DFT results

C4H12Br4CuN2 (C2/c, #15), at 9 GPa / PBEsol+DMFT / long-time d-shell moment in the paramagnet (maximum over sites) 0.080 μB / largest unscreened (instantaneous) d-shell local moment 0.356 μB / quasiparticle mass enhancement 1.028
Co2AuSn4 (R-3m, #166), at 5 GPa / PBEsol+DMFT / long-time d-shell moment in the paramagnet (maximum over sites) 0.127 μB / largest unscreened (instantaneous) d-shell local moment 1.326 μB / quasiparticle mass enhancement 1.246
niobium tetrafluoride (I4/mmm, #139), +2% biaxial strain in the (001) plane / PBEsol+DMFT / long-time d-shell moment in the paramagnet (maximum over sites) 0.957 μB / largest unscreened (instantaneous) d-shell local moment 1.356 μB
Mg2RhIn (Cmcm, #63), +3.6% shear strain between [001] and [010] / PBEsol+DMFT / long-time d-shell moment in the paramagnet (maximum over sites) 0.049 μB / largest unscreened (instantaneous) d-shell local moment 1.030 μB / quasiparticle mass enhancement 1.057
Ti4CrCN4 (I4mm) / PBEsol+DMFT / long-time d-shell moment in the paramagnet (maximum over sites) 2.218 μB / largest unscreened (instantaneous) d-shell local moment 2.667 μB
RhNiSi3Ge (Pm, #6) / PBEsol+DMFT / long-time d-shell moment in the paramagnet (maximum over sites) 0.016 μB / largest unscreened (instantaneous) d-shell local moment 1.125 μB / quasiparticle mass enhancement 1.037
Ti4NiGaN2 (P-6m2, #187), -0.5% uniaxial strain along [1-100] / PBEsol+DMFT / long-time d-shell moment in the paramagnet (maximum over sites) 0.121 μB / largest unscreened (instantaneous) d-shell local moment 1.549 μB / quasiparticle mass enhancement 1.221
manganese tetraboride (Immm, #71), +1.5% biaxial strain in the (001) plane / PBEsol+DMFT / long-time d-shell moment in the paramagnet (maximum over sites) 0.452 μB / largest unscreened (instantaneous) d-shell local moment 1.806 μB / quasiparticle mass enhancement 1.957
CoPt6Sn (P4/mmm, #123), +2% biaxial strain in the (001) plane / PBEsol+DMFT / long-time d-shell moment in the paramagnet (maximum over sites) 1.807 μB / largest unscreened (instantaneous) d-shell local moment 1.974 μB
Cr4Al11 (P-1, #2), at 8 GPa / PBEsol+DMFT (remark: doubtful: the cells may differ in a second way, such as a distortion that only some of them made, so their differences needn't come from the stated change) / long-time d-shell moment in the paramagnet (maximum over sites) 0.502 μB / largest unscreened (instantaneous) d-shell local moment 2.023 μB
In3Ag2Co2Sb3 (P3m1, #156), at 4 GPa / PBEsol+DMFT / long-time d-shell moment in the paramagnet (maximum over sites) 0.158 μB / largest unscreened (instantaneous) d-shell local moment 1.345 μB / quasiparticle mass enhancement 1.208
MgAg2MnO4 (P2/m, #10), -2.25% biaxial strain in the (001) plane, other dimensions held / PBEsol+DMFT / long-time d-shell moment in the paramagnet (maximum over sites) 2.964 μB / largest unscreened (instantaneous) d-shell local moment 3.157 μB
CaLaIrCo (Amm2) / PBEsol+DMFT / long-time d-shell moment in the paramagnet (maximum over sites) 0.545 μB / largest unscreened (instantaneous) d-shell local moment 1.499 μB / quasiparticle mass enhancement 1.643
iron carbide (P6322, #182), -2.25% biaxial strain in the (0001) plane, other dimensions held / PBEsol+DMFT / long-time d-shell moment in the paramagnet (maximum over sites) 0.896 μB / largest unscreened (instantaneous) d-shell local moment 1.970 μB / quasiparticle mass enhancement 2.216
Mn2Ni2PdCu (P4/mmm, #123) / PBEsol+DMFT / long-time d-shell moment in the paramagnet (maximum over sites) 3.802 μB / largest unscreened (instantaneous) d-shell local moment 3.908 μB
Ti2FeAuCo2Al2 (P-4m2) / PBEsol+DMFT (remark: not the ground state) / long-time d-shell moment in the paramagnet (maximum over sites) 0.731 μB / largest unscreened (instantaneous) d-shell local moment 1.684 μB / quasiparticle mass enhancement 1.907